First-principles data

Zn4CdMgO6 (space group P3m1), +1% uniaxial strain along [1-100] by HSE06@PBE → calculated smallest direct gap 1.790 eV